Relaxed structures from a DFT study of Cr on Si's site at the Si core of the basal 30° Shockley partial in SiC (P63mc)

They can include metastable forms and reference structures, such as a clean host or a free molecule. Learned potentials proposed many of the starting structures, and made any amorphous part.

The defect in the dipole's cell (C448CrSi447, charge +1, net moment 1 μB), relaxed in r2SCAN:
896
Lattice="19.1785 -20.1684 -0.681 18.2296 20.1684 0.7312 0 0 12.3107" pbc="T T T"
C 20.718 -0.311 0.023
Si 11.868 0.265 0.049
Si 17.146 0.312 0.037
Si 20.82 -2.2 0.14
C 15.397 -0.33 0.091
C 17.271 -17.957 0.186
Si 20.836 -17.332 0.191
C 20.887 -15.442 0.246
C 20.898 -5.352 0.246
Si 19.105 -4.729 0.232
C 19.055 -2.833 0.163
C 24.439 -2.799 0.193
Si 15.492 -2.219 0.196
Si 26.215 -2.149 0.212
C 15.554 -15.433 0.282
Si 19.115 -14.808 0.257
C 19.141 -12.913 0.289
C 24.501 -12.928 0.313
Si 15.587 -12.285 0.324
Si 20.926 -12.29 0.29
C 15.593 -10.403 0.326
C 20.932 -10.398 0.303
Si 17.37 -9.771 0.303
Si 22.714 -9.765 0.323
C 17.362 -7.879 0.286
C 22.706 -7.862 0.318
Si 15.582 -7.26 0.3
Si 20.918 -7.245 0.286
C 15.562 -5.375 0.274
Si 13.782 -4.755 0.314
Si 24.473 -4.701 0.281
C 13.743 -2.862 0.278
Si 10.249 -2.318 0.338
C 13.807 -12.902 0.365
C 10.257 -10.391 0.429
C 26.288 -10.405 0.383
Si 12.037 -9.773 0.377
Si 28.071 -9.773 0.449
C 12.033 -7.892 0.358
Si 10.252 -7.284 0.419
Si 26.283 -7.22 0.39
C 10.249 -5.413 0.423
C 26.279 -5.305 0.357
C 28.066 -7.859 0.473
Si 8.478 -4.784 0.496
Si 29.895 -4.714 0.531
C 8.486 -2.906 0.535
C 31.672 -5.353 0.589
C 29.938 -2.813 0.581
Si 4.997 -2.222 0.648
Si 8.666 0.247 0.591
C 3.218 -2.845 0.663
Si 31.756 -2.197 0.674
C 5.072 -0.328 0.747
C 31.893 -0.299 0.811
Si 3.325 0.312 0.774
Si 35.423 0.322 0.829
Si 30.178 0.365 0.852
C 3.424 2.202 0.871
Si 7.05 2.786 0.937
C 8.847 2.114 0.989
C 30.219 2.248 1.017
Si 33.746 2.849 0.954
C 7.09 4.684 0.995
Si 5.303 5.337 0.962
Si 7.112 7.858 1.039
Si 28.492 2.956 1.142
Si 10.698 5.295 1.122
Si 32.022 5.38 1.068
C 10.69 7.211 1.123
C 28.491 4.814 1.171
Si 26.711 5.419 1.248
C 26.71 7.294 1.237
Si 12.473 7.851 1.205
Si 28.488 7.907 1.176
C 12.465 9.753 1.214
Si 24.926 10.4 1.23
C 24.928 12.28 1.224
Si 12.473 12.918 1.243
C 24.993 2.264 1.325
C 12.498 4.683 1.259
C 23.182 4.755 1.329
Si 16.077 5.35 1.33
Si 21.401 5.376 1.348
C 16.053 7.246 1.284
C 21.384 7.266 1.313
Si 17.827 7.876 1.306
Si 23.153 7.898 1.288
C 17.818 9.766 1.293
C 23.149 9.776 1.268
Si 14.249 10.388 1.26
Si 19.596 10.4 1.293
C 14.253 12.29 1.279
C 19.602 12.293 1.299
Si 17.827 12.915 1.306
Si 23.158 12.909 1.27
C 17.851 14.805 1.336
C 23.173 14.792 1.3
Si 16.081 15.437 1.333
Si 21.409 15.431 1.335
C 14.341 2.189 1.426
C 19.707 2.216 1.435
Si 12.524 2.785 1.356
Si 17.917 2.838 1.432
Si 23.214 2.872 1.381
C 17.866 4.726 1.362
C 16.129 17.334 1.392
Si 17.922 17.963 1.411
C 23.363 -0.296 1.548
Si 19.807 0.321 1.543
Si 25.089 0.379 1.454
C 18.001 19.859 1.49
C 18.062 -0.321 1.58
Si 14.452 0.298 1.604
C 19.931 -17.959 1.716
Si 18.169 -17.327 1.734
C 16.395 -2.846 1.735
C 21.735 -2.821 1.701
Si 18.15 -2.21 1.69
Si 23.504 -2.185 1.699
C 12.664 -0.352 1.696
C 18.216 -15.439 1.79
Si 16.449 -14.802 1.821
Si 21.793 -14.815 1.795
C 21.819 -12.916 1.827
Si 18.253 -12.288 1.833
Si 23.607 -12.296 1.849
C 18.26 -10.401 1.84
Si 20.039 -9.768 1.838
C 14.694 -7.88 1.848
C 20.031 -7.872 1.826
Si 18.247 -7.252 1.818
C 18.226 -5.364 1.783
C 23.582 -5.336 1.821
Si 16.441 -4.739 1.795
Si 21.781 -4.719 1.779
C 27.194 -2.736 1.826
Si 12.828 -2.234 1.809
C 16.471 -12.912 1.854
Si 12.925 -12.272 1.915
C 12.927 -10.397 1.908
C 23.609 -10.397 1.869
Si 14.703 -9.77 1.868
Si 25.393 -9.764 1.913
C 25.387 -7.851 1.92
Si 12.913 -7.265 1.885
Si 23.596 -7.235 1.862
C 12.894 -5.379 1.869
Si 11.113 -4.757 1.945
Si 27.183 -4.675 1.904
Si 9.364 -9.773 1.977
C 9.362 -7.899 1.963
Si 7.589 -7.275 2.023
Si 28.965 -7.232 2.03
C 7.597 -5.4 2.046
C 28.973 -5.321 2.044
C 11.067 -2.832 1.952
Si 5.838 -4.75 2.104
Si 7.664 -2.259 2.117
Si 29.035 -2.209 2.108
Si 32.58 -4.725 2.152
C 5.875 -2.856 2.162
C 32.626 -2.823 2.216
Si 2.347 -2.209 2.212
C 7.826 -0.367 2.195
Si 34.43 -2.202 2.257
C 2.418 -0.314 2.29
C 29.274 -0.327 2.337
Si 0.667 0.319 2.311
Si 6.025 0.287 2.276
C 34.515 -0.306 2.357
Si 32.763 0.335 2.383
C 6.125 2.174 2.443
Si 4.344 2.819 2.427
C 32.847 2.221 2.489
C 4.394 4.713 2.485
Cr 27.671 0.507 2.563
Si 9.781 2.726 2.62
Si 31.103 2.873 2.56
C 9.792 4.645 2.625
C 31.127 4.754 2.614
Si 8.001 5.308 2.558
C 8.008 7.22 2.584
C 27.618 2.39 2.716
Si 29.372 5.421 2.698
C 29.376 7.295 2.706
Si 9.793 7.847 2.652
C 9.787 9.754 2.678
Si 11.569 10.389 2.744
Si 25.831 2.92 2.839
C 25.827 4.79 2.808
Si 13.395 5.328 2.8
C 13.376 7.23 2.76
C 24.043 7.282 2.826
Si 15.154 7.865 2.811
Si 20.492 7.886 2.849
Si 25.817 7.906 2.781
C 15.144 9.759 2.806
C 20.485 9.771 2.831
C 25.815 9.777 2.761
Si 16.925 10.394 2.829
Si 22.261 10.403 2.811
C 11.569 12.299 2.768
C 16.93 12.292 2.841
C 22.267 12.291 2.812
Si 15.152 12.914 2.827
Si 20.495 12.915 2.839
C 11.608 2.135 2.898
C 22.355 2.231 2.94
C 15.192 4.713 2.87
C 20.527 4.737 2.899
Si 18.744 5.362 2.894
Si 24.049 5.4 2.853
C 18.721 7.256 2.852
C 15.175 14.808 2.856
C 20.515 14.802 2.868
Si 18.748 15.435 2.884
C 18.793 17.33 2.94
C 26.012 -0.268 3.047
C 17.039 2.206 2.98
Si 15.239 2.824 2.953
Si 20.573 2.85 2.96
C 15.405 -0.334 3.135
C 20.702 -0.312 3.1
Si 17.15 0.311 3.094
Si 22.444 0.338 3.061
C 19.051 -2.834 3.243
Si 20.814 -2.2 3.219
C 17.269 -17.956 3.263
Si 20.837 -17.333 3.267
C 20.888 -15.442 3.323
Si 19.115 -14.808 3.334
C 15.563 -5.375 3.348
C 20.896 -5.354 3.324
Si 19.103 -4.729 3.311
C 13.743 -2.867 3.335
C 24.443 -2.796 3.273
Si 15.492 -2.222 3.261
Si 26.23 -2.15 3.308
Si 11.792 0.254 3.297
C 15.553 -15.432 3.359
C 13.807 -12.901 3.442
C 19.141 -12.913 3.367
C 24.499 -12.924 3.39
Si 15.587 -12.285 3.4
Si 20.926 -12.29 3.368
C 15.593 -10.402 3.4
C 20.932 -10.398 3.38
Si 17.37 -9.771 3.379
Si 22.714 -9.766 3.401
C 12.033 -7.892 3.435
C 17.362 -7.879 3.362
C 22.705 -7.863 3.396
Si 15.583 -7.26 3.377
Si 20.917 -7.246 3.364
C 26.28 -5.306 3.438
Si 13.783 -4.757 3.386
Si 24.474 -4.701 3.36
C 10.256 -10.389 3.507
C 26.288 -10.405 3.461
Si 12.037 -9.772 3.453
Si 28.071 -9.773 3.527
Si 10.252 -7.285 3.487
Si 26.283 -7.22 3.469
C 10.248 -5.416 3.493
C 28.066 -7.858 3.551
Si 8.476 -4.79 3.585
Si 29.889 -4.706 3.617
C 8.474 -2.917 3.646
Si 10.229 -2.316 3.599
C 31.667 -5.348 3.667
C 3.219 -2.844 3.734
C 29.921 -2.794 3.676
Si 4.999 -2.221 3.718
Si 31.737 -2.19 3.756
C 5.081 -0.327 3.79
Si 3.329 0.312 3.831
Si 8.594 0.262 3.841
C 31.821 -0.288 3.899
Si 35.421 0.323 3.906
C 3.427 2.202 3.945
Si 30.078 0.395 4.013
Si 7.036 2.802 4.022
Si 33.744 2.85 4.033
Si 5.3 5.342 4.041
C 8.812 2.138 4.085
C 30.201 2.262 4.106
C 7.082 4.694 4.074
Si 32.022 5.381 4.147
Si 7.111 7.858 4.117
C 10.218 -0.507 4.161
Si 28.473 2.951 4.249
Si 10.7 5.295 4.196
C 10.691 7.211 4.199
C 12.504 4.688 4.33
C 28.485 4.815 4.253
Si 26.709 5.423 4.328
C 26.709 7.297 4.314
Si 12.473 7.851 4.283
Si 28.487 7.91 4.254
C 12.465 9.753 4.292
C 23.149 9.777 4.345
Si 14.248 10.389 4.338
Si 24.926 10.402 4.307
C 24.929 12.282 4.301
Si 12.471 12.921 4.322
Si 23.158 12.91 4.346
C 24.988 2.26 4.406
Si 12.537 2.795 4.427
C 17.865 4.725 4.441
C 23.18 4.756 4.407
Si 16.075 5.348 4.408
Si 21.401 5.376 4.425
C 16.052 7.245 4.362
C 21.383 7.266 4.39
Si 17.827 7.876 4.384
Si 23.152 7.899 4.366
C 17.817 9.766 4.37
Si 19.596 10.4 4.371
C 14.251 12.292 4.356
C 19.602 12.293 4.377
Si 17.827 12.915 4.384
C 17.851 14.805 4.414
C 23.173 14.792 4.373
Si 16.08 15.437 4.41
Si 21.409 15.432 4.41
Si 25.077 0.372 4.545
C 14.359 2.191 4.498
C 19.704 2.215 4.515
Si 17.914 2.836 4.511
Si 23.213 2.871 4.459
C 16.129 17.334 4.469
Si 17.922 17.963 4.489
C 23.345 -0.293 4.609
Si 19.796 0.32 4.623
C 17.999 19.859 4.568
C 18.043 -0.321 4.661
Si 14.538 0.297 4.666
C 19.933 -17.96 4.793
Si 18.17 -17.328 4.811
C 16.384 -2.842 4.814
C 21.731 -2.823 4.777
Si 18.143 -2.21 4.769
Si 23.497 -2.18 4.774
C 12.848 -0.367 4.753
C 18.216 -15.439 4.868
Si 16.449 -14.802 4.899
Si 21.79 -14.811 4.873
C 16.471 -12.911 4.932
C 21.817 -12.914 4.905
Si 18.253 -12.288 4.911
Si 23.606 -12.296 4.928
C 18.259 -10.401 4.918
C 23.609 -10.397 4.947
Si 14.708 -9.775 4.945
Si 20.038 -9.768 4.916
C 14.706 -7.892 4.926
C 20.029 -7.872 4.904
Si 18.246 -7.252 4.896
Si 23.596 -7.235 4.939
C 12.928 -5.418 4.946
C 18.222 -5.364 4.861
C 23.581 -5.338 4.898
Si 16.436 -4.737 4.873
Si 21.781 -4.72 4.856
C 27.193 -2.737 4.909
Si 12.874 -2.261 4.883
Si 12.926 -12.269 4.992
C 12.929 -10.394 4.985
Si 25.393 -9.764 4.991
C 9.365 -7.89 5.042
C 25.387 -7.85 4.998
Si 12.93 -7.285 4.962
Si 11.154 -4.837 5.019
Si 27.185 -4.669 4.986
C 11.168 -3.008 5.021
Si 9.365 -9.769 5.055
Si 7.588 -7.277 5.102
Si 28.965 -7.23 5.108
C 7.589 -5.405 5.126
C 28.971 -5.321 5.124
Si 5.828 -4.756 5.183
Si 32.581 -4.723 5.228
C 5.842 -2.87 5.241
Si 7.602 -2.251 5.199
Si 29.016 -2.152 5.216
C 32.628 -2.822 5.287
Si 2.354 -2.209 5.289
Si 34.429 -2.201 5.331
C 7.614 -0.358 5.295
C 2.436 -0.313 5.366
C 34.511 -0.304 5.423
Si 0.674 0.318 5.387
Si 5.928 0.303 5.367
C 29.149 -0.259 5.502
Si 32.761 0.339 5.457
C 6.101 2.188 5.523
Si 4.334 2.831 5.507
C 32.845 2.224 5.564
Si 31.101 2.877 5.643
C 4.388 4.72 5.564
Si 8.003 5.309 5.635
Si 9.8 2.739 5.687
C 9.797 4.652 5.702
C 31.127 4.758 5.692
C 8.008 7.221 5.662
Si 9.793 7.846 5.729
C 27.587 2.377 5.787
Si 29.374 5.43 5.772
C 13.374 7.228 5.839
C 29.378 7.301 5.782
C 9.787 9.754 5.756
C 25.816 9.78 5.839
Si 11.569 10.39 5.821
C 11.568 12.3 5.846
C 10.244 -0.515 5.9
Si 25.831 2.935 5.912
C 25.82 4.8 5.885
Si 13.393 5.325 5.881
Si 24.048 5.405 5.93
C 18.721 7.256 5.93
C 24.042 7.286 5.903
Si 15.153 7.865 5.889
Si 20.493 7.886 5.927
Si 25.816 7.908 5.859
C 15.143 9.759 5.883
C 20.486 9.771 5.909
Si 16.925 10.394 5.906
Si 22.262 10.404 5.889
C 16.93 12.291 5.918
C 22.268 12.292 5.889
Si 15.152 12.914 5.905
Si 20.495 12.916 5.916
C 15.175 14.809 5.933
C 20.517 14.803 5.945
C 11.638 2.154 5.957
C 22.357 2.23 6.02
Si 15.236 2.823 6.034
Si 20.575 2.849 6.039
C 15.19 4.712 5.951
C 20.528 4.736 5.977
Si 18.745 5.362 5.971
Si 18.749 15.436 5.961
C 18.796 17.331 6.017
C 25.942 -0.288 6.068
Si 22.446 0.337 6.135
Si 27.579 0.559 6.144
C 17.037 2.206 6.063
C 15.397 -0.33 6.247
C 20.704 -0.313 6.178
Si 11.869 0.265 6.204
Si 17.146 0.311 6.193
C 17.268 -17.956 6.339
Si 20.836 -17.332 6.346
C 19.051 -2.834 6.319
C 24.429 -2.803 6.349
Si 20.814 -2.201 6.296
C 15.553 -15.433 6.437
C 20.887 -15.442 6.401
Si 19.115 -14.808 6.412
C 19.141 -12.913 6.445
Si 20.926 -12.29 6.446
C 17.362 -7.878 6.441
Si 20.917 -7.246 6.441
C 15.563 -5.375 6.429
C 20.896 -5.354 6.402
Si 19.103 -4.73 6.388
Si 24.47 -4.701 6.438
C 13.743 -2.863 6.433
Si 15.492 -2.219 6.352
Si 26.202 -2.144 6.365
C 13.806 -12.901 6.521
C 24.502 -12.927 6.468
Si 15.586 -12.285 6.48
C 15.593 -10.402 6.481
C 20.932 -10.398 6.458
C 26.288 -10.405 6.539
Si 12.037 -9.772 6.533
Si 17.37 -9.771 6.458
Si 22.713 -9.765 6.479
C 12.033 -7.892 6.513
C 22.705 -7.862 6.474
Si 15.582 -7.26 6.456
Si 26.283 -7.218 6.548
C 26.278 -5.303 6.516
Si 13.782 -4.755 6.469
Si 10.25 -2.318 6.493
C 10.257 -10.39 6.585
Si 28.071 -9.772 6.604
C 28.066 -7.857 6.629
Si 10.253 -7.284 6.574
C 10.249 -5.413 6.578
C 31.671 -5.349 6.745
Si 8.478 -4.784 6.652
Si 29.894 -4.702 6.692
C 8.486 -2.906 6.691
C 29.936 -2.799 6.747
Si 8.666 0.247 6.747
C 3.218 -2.845 6.817
Si 4.997 -2.222 6.804
Si 31.752 -2.192 6.833
C 5.072 -0.328 6.902
Si 3.324 0.312 6.928
C 31.874 -0.295 6.977
Si 35.417 0.323 6.981
C 3.425 2.202 7.025
Si 30.144 0.351 7.057
C 8.847 2.114 7.144
Si 7.05 2.786 7.092
Si 33.743 2.849 7.11
Si 5.304 5.337 7.118
C 30.201 2.246 7.176
C 7.09 4.684 7.15
Si 32.021 5.381 7.225
Si 7.112 7.858 7.195
Si 28.481 2.977 7.304
C 28.49 4.829 7.324
Si 10.698 5.295 7.277
C 10.69 7.211 7.278
Si 28.487 7.908 7.332
C 12.498 4.683 7.415
Si 26.709 5.425 7.403
C 16.053 7.246 7.44
C 26.708 7.299 7.391
Si 12.473 7.851 7.361
Si 23.153 7.899 7.444
C 12.464 9.753 7.37
C 17.818 9.766 7.448
C 23.149 9.777 7.424
Si 14.248 10.389 7.416
Si 19.596 10.4 7.449
Si 24.926 10.401 7.386
C 14.252 12.291 7.434
C 24.928 12.281 7.38
Si 12.472 12.921 7.399
Si 23.158 12.909 7.426
C 24.999 2.252 7.483
Si 12.524 2.785 7.511
Si 23.221 2.868 7.538
C 17.866 4.726 7.518
C 23.182 4.753 7.485
Si 16.077 5.35 7.485
Si 21.402 5.374 7.504
C 21.384 7.265 7.468
Si 17.828 7.876 7.461
C 19.602 12.293 7.454
Si 17.827 12.915 7.462
C 17.85 14.805 7.49
C 23.173 14.792 7.455
Si 16.08 15.438 7.487
Si 21.409 15.431 7.49
C 16.127 17.335 7.544
Si 25.069 0.354 7.614
C 14.342 2.189 7.581
C 19.708 2.216 7.593
Si 17.917 2.837 7.589
Si 17.921 17.964 7.565
C 17.996 19.859 7.641
C 18.061 -0.322 7.739
C 23.344 -0.298 7.698
Si 19.807 0.321 7.703
Si 18.15 -2.21 7.847
Si 14.453 0.298 7.76
C 19.93 -17.959 7.87
Si 18.169 -17.327 7.887
C 18.216 -15.439 7.945
C 18.226 -5.364 7.939
Si 21.78 -4.72 7.935
C 16.395 -2.846 7.891
C 21.729 -2.824 7.857
Si 23.498 -2.185 7.854
C 12.664 -0.352 7.852
Si 16.449 -14.802 7.976
Si 21.793 -14.815 7.95
C 16.472 -12.911 8.009
C 21.819 -12.916 7.982
Si 18.253 -12.288 7.989
Si 23.607 -12.295 8.005
C 18.26 -10.401 7.995
C 23.609 -10.397 8.024
Si 14.703 -9.769 8.023
Si 20.039 -9.768 7.994
C 14.694 -7.88 8.004
C 20.03 -7.872 7.982
Si 12.913 -7.265 8.04
Si 18.247 -7.253 7.974
Si 23.596 -7.234 8.018
C 12.894 -5.379 8.024
C 23.581 -5.336 7.978
Si 16.441 -4.739 7.951
C 27.205 -2.722 7.975
Si 12.828 -2.234 7.965
Si 12.925 -12.272 8.071
C 12.927 -10.397 8.063
Si 9.364 -9.773 8.133
Si 25.393 -9.764 8.069
C 9.362 -7.898 8.119
C 25.387 -7.85 8.075
Si 11.113 -4.757 8.1
Si 27.19 -4.66 8.06
C 11.067 -2.832 8.107
Si 7.589 -7.275 8.179
Si 28.965 -7.228 8.185
C 7.597 -5.4 8.201
C 28.975 -5.319 8.2
Si 5.838 -4.75 8.26
Si 32.581 -4.724 8.307
C 5.875 -2.856 8.317
Si 7.664 -2.259 8.272
Si 29.05 -2.163 8.289
C 32.63 -2.824 8.37
Si 2.347 -2.209 8.367
Si 34.432 -2.201 8.412
C 7.826 -0.367 8.35
C 2.417 -0.314 8.444
Si 6.025 0.287 8.431
C 34.52 -0.306 8.509
Si 0.666 0.319 8.464
Si 32.767 0.332 8.542
Si 27.637 0.551 8.509
C 29.274 -0.293 8.595
C 6.125 2.174 8.598
C 32.847 2.221 8.643
Si 4.344 2.819 8.582
C 4.394 4.713 8.641
Si 31.099 2.867 8.715
Si 8.001 5.308 8.713
C 8.008 7.22 8.739
Si 9.781 2.726 8.775
C 9.791 4.645 8.78
C 31.126 4.752 8.769
Si 9.793 7.847 8.807
C 9.787 9.754 8.833
C 27.622 2.367 8.866
Si 29.372 5.42 8.854
C 13.376 7.23 8.915
C 29.376 7.295 8.863
Si 25.817 7.906 8.937
C 25.815 9.777 8.917
Si 11.569 10.39 8.899
C 11.569 12.3 8.923
Si 25.854 2.922 8.988
C 15.192 4.713 9.025
C 25.829 4.792 8.96
Si 13.395 5.328 8.956
Si 18.745 5.361 9.049
Si 24.054 5.4 9.006
C 18.722 7.255 9.008
C 24.044 7.282 8.98
Si 15.154 7.865 8.966
Si 20.493 7.885 9.004
C 15.144 9.759 8.961
C 20.486 9.771 8.986
Si 16.925 10.394 8.984
Si 22.261 10.403 8.967
C 16.931 12.291 8.996
C 22.267 12.291 8.967
Si 15.153 12.914 8.982
Si 20.495 12.915 8.994
C 15.177 14.808 9.011
C 20.515 14.802 9.023
Si 18.748 15.436 9.039
C 11.607 2.135 9.053
C 17.039 2.206 9.136
C 22.361 2.229 9.098
Si 15.239 2.824 9.109
Si 20.577 2.848 9.117
C 20.529 4.736 9.055
C 18.792 17.33 9.094
C 26.064 -0.248 9.165
Si 22.453 0.336 9.22
C 15.406 -0.334 9.292
C 20.708 -0.311 9.262
Si 17.151 0.311 9.251
C 17.272 -17.956 9.417
Si 20.837 -17.333 9.422
C 19.052 -2.833 9.4
C 24.45 -2.789 9.423
Si 15.492 -2.222 9.417
Si 20.815 -2.2 9.376
Si 26.235 -2.123 9.442
C 15.554 -15.432 9.514
C 20.888 -15.443 9.479
Si 19.115 -14.808 9.489
C 19.141 -12.913 9.522
C 24.499 -12.924 9.546
Si 20.926 -12.29 9.523
C 20.932 -10.398 9.536
Si 17.37 -9.771 9.535
C 17.362 -7.879 9.518
Si 15.583 -7.26 9.533
Si 20.917 -7.245 9.52
C 15.563 -5.375 9.504
C 20.896 -5.354 9.481
Si 13.783 -4.757 9.541
Si 19.104 -4.729 9.467
Si 24.478 -4.694 9.513
C 13.743 -2.867 9.49
Si 11.792 0.254 9.452
C 13.807 -12.902 9.597
Si 15.587 -12.285 9.556
C 15.593 -10.403 9.556
C 26.288 -10.405 9.616
Si 12.037 -9.773 9.609
Si 22.714 -9.765 9.557
C 12.033 -7.892 9.59
C 22.705 -7.863 9.552
Si 10.252 -7.286 9.643
Si 26.285 -7.217 9.623
C 10.248 -5.416 9.648
C 26.282 -5.301 9.59
C 10.257 -10.39 9.663
Si 28.07 -9.772 9.681
C 28.066 -7.858 9.705
Si 8.476 -4.79 9.74
C 31.672 -5.351 9.823
Si 29.894 -4.706 9.772
C 8.474 -2.917 9.801
C 29.936 -2.805 9.835
Si 10.229 -2.316 9.754
C 3.218 -2.844 9.889
Si 4.999 -2.221 9.873
Si 31.751 -2.19 9.916
C 5.081 -0.327 9.945
Si 3.328 0.312 9.986
Si 8.593 0.262 9.996
C 31.866 -0.294 10.072
Si 35.428 0.322 10.059
Si 30.118 0.357 10.134
C 3.427 2.201 10.1
C 8.812 2.138 10.241
Si 7.036 2.802 10.177
Si 33.747 2.85 10.185
C 7.082 4.694 10.229
Si 5.3 5.342 10.196
C 10.218 -0.507 10.316
C 30.213 2.241 10.26
Si 32.023 5.38 10.299
Si 7.111 7.857 10.272
Si 28.484 2.924 10.386
C 28.486 4.796 10.408
Si 10.7 5.295 10.351
C 10.691 7.211 10.354
Si 12.473 7.851 10.438
Si 28.487 7.908 10.41
C 12.465 9.753 10.447
C 12.504 4.688 10.486
Si 26.713 5.416 10.48
C 16.052 7.245 10.518
C 21.385 7.265 10.546
C 26.71 7.293 10.469
Si 17.827 7.876 10.539
Si 23.154 7.898 10.521
C 17.818 9.765 10.526
C 23.15 9.776 10.501
Si 14.249 10.388 10.493
Si 19.596 10.399 10.526
Si 24.926 10.401 10.463
C 14.253 12.291 10.512
C 19.603 12.292 10.532
C 24.929 12.282 10.457
Si 12.472 12.919 10.477
Si 17.827 12.914 10.54
Si 23.158 12.91 10.501
C 23.173 14.792 10.528
C 25.007 2.263 10.558
Si 12.537 2.795 10.582
Si 23.226 2.869 10.612
C 17.865 4.725 10.596
C 23.185 4.753 10.562
Si 16.076 5.348 10.563
Si 21.404 5.375 10.581
C 17.852 14.805 10.569
Si 16.082 15.437 10.566
Si 21.409 15.432 10.565
C 16.131 17.333 10.623
Si 17.923 17.963 10.643
Si 25.133 0.378 10.673
C 14.358 2.191 10.653
C 19.706 2.215 10.67
Si 17.915 2.835 10.666
C 18.003 19.859 10.722
C 18.046 -0.32 10.818
C 23.387 -0.289 10.767
Si 14.537 0.297 10.822
Si 19.801 0.321 10.78
C 19.934 -17.96 10.948
C 21.739 -2.819 10.932
Si 18.144 -2.209 10.925
Si 23.51 -2.178 10.926
C 12.848 -0.367 10.909
Si 18.17 -17.329 10.966
C 18.216 -15.439 11.023
Si 21.79 -14.812 11.029
C 18.223 -5.363 11.017
Si 16.436 -4.737 11.029
Si 21.784 -4.718 11.011
C 16.385 -2.842 10.97
Si 12.874 -2.261 11.039
Si 16.449 -14.803 11.054
C 16.471 -12.911 11.087
C 21.817 -12.914 11.06
Si 12.925 -12.272 11.147
Si 18.253 -12.288 11.066
Si 23.606 -12.296 11.083
C 12.928 -10.397 11.141
C 18.259 -10.401 11.073
C 23.61 -10.397 11.102
Si 14.707 -9.776 11.101
Si 20.038 -9.768 11.072
Si 25.393 -9.764 11.146
C 14.705 -7.893 11.081
C 20.029 -7.871 11.06
Si 12.93 -7.285 11.118
Si 18.246 -7.252 11.052
Si 23.597 -7.233 11.093
C 12.928 -5.418 11.101
C 23.583 -5.335 11.052
Si 27.188 -4.666 11.137
C 27.198 -2.731 11.058
Si 9.365 -9.769 11.211
C 9.364 -7.891 11.197
C 25.388 -7.85 11.152
Si 11.154 -4.837 11.174
C 11.168 -3.008 11.177
Si 7.588 -7.277 11.258
Si 28.964 -7.233 11.262
C 7.589 -5.405 11.281
C 28.972 -5.326 11.277
Si 5.828 -4.756 11.338
Si 32.584 -4.728 11.383
C 5.842 -2.87 11.397
C 32.636 -2.829 11.446
Si 7.601 -2.251 11.354
Si 2.354 -2.209 11.445
Si 29.024 -2.16 11.359
Si 34.436 -2.203 11.488
C 7.614 -0.358 11.45
C 2.437 -0.313 11.521
Si 0.675 0.318 11.543
Si 5.928 0.303 11.522
C 29.176 -0.266 11.643
C 34.532 -0.307 11.584
Si 32.789 0.334 11.604
C 6.1 2.188 11.678
C 32.856 2.222 11.719
Si 4.333 2.831 11.662
C 4.388 4.72 11.719
Si 9.8 2.739 11.842
Si 31.112 2.874 11.785
C 31.13 4.755 11.844
Si 8.003 5.309 11.79
C 8.008 7.221 11.817
C 27.601 2.349 11.948
C 9.797 4.652 11.857
Si 29.374 5.419 11.923
C 29.377 7.293 11.937
Si 9.793 7.846 11.885
C 9.787 9.753 11.911
C 25.827 4.793 12.04
Si 13.393 5.325 12.037
C 13.374 7.228 11.994
Si 15.154 7.864 12.044
Si 25.818 7.905 12.014
C 15.143 9.758 12.039
C 25.816 9.778 11.994
Si 11.57 10.389 11.976
Si 22.262 10.404 12.044
C 11.569 12.298 12.001
C 22.268 12.292 12.045
C 10.244 -0.515 12.056
C 11.638 2.154 12.113
Si 25.84 2.929 12.067
C 15.19 4.713 12.106
C 20.53 4.736 12.131
Si 18.745 5.361 12.126
Si 24.052 5.401 12.084
C 18.722 7.255 12.085
C 24.044 7.283 12.058
Si 20.493 7.886 12.082
C 20.486 9.771 12.064
Si 16.925 10.393 12.062
C 16.931 12.29 12.073
Si 15.153 12.913 12.06
Si 20.495 12.916 12.072
C 15.178 14.806 12.089
C 20.517 14.803 12.101
Si 18.75 15.436 12.117
C 17.036 2.206 12.218
C 22.362 2.23 12.172
Si 15.235 2.823 12.189
Si 20.577 2.848 12.192
C 18.796 17.331 12.173
C 25.997 -0.275 12.254
Si 22.466 0.338 12.285
Si 27.641 0.543 12.311
